Computed values

* intermetallic SrIn₂ (space group I4₁/amd): DFT (r2SCAN) density 5.421 g/cm³, mean distance to the nearest neighbour 3.078 Å, lattice constant a 4.777 Å, lattice constant c 17.04 Å, mean distance from the In site to its 3 nearest neighbours 2.799 Å